Calculated properties

W_3 cluster on hydroxylated α-Al2O3(0001) with 15.3 bridging OH groups per nm² (lowest form found, unreacted with the surface) was studied in DFT (PBEsol) (remark: the same calculation in r2SCAN+rVV10 missed its lab check; may include a change of the surface itself; rests on an intact structure that is metastable against reacting with the surface), where its binding energy of one atom to the rest of the adsorbed cluster, relative to an isolated adatom (positive if bound) equals 5.25 eV.